Formula; Symmetry; Case; Functional; Result
tetragonal TiNb5W2Al4; I4mm; -; DFT-PBEsol; "mean density of states in a window of roughly ±0.4 eV centred on E_F 0.753 states/eV per atom; highest Γ-point phonon frequency of the simulation cell 333.4 cm^-1; excess enthalpy over a mechanical mixture of P4/mmm Ti3WAl2 and P4/mmm Nb3WAl2 0.343 meV atom⁻¹"
tetragonal ordered AlP0.4As0.6; I-4m2; at the lattice parameters of Ga5P2As3; DFT-HSE06; theoretical band-gap energy 2.13 eV
trigonal Au2Al3; P-3m1; -; PET-MAD-S 1.6 (machine-learned potential); B_0 97 GPa
AlB2-type chromium diboride; P6/mmm; biaxially strained by +2.25% in the (11-20) plane, cell otherwise fixed; MACE-MPA-0 (machine-learned potential); lowest q = 0 optical phonon frequency ν_opt (minus sign if imaginary) 334.2 cm^-1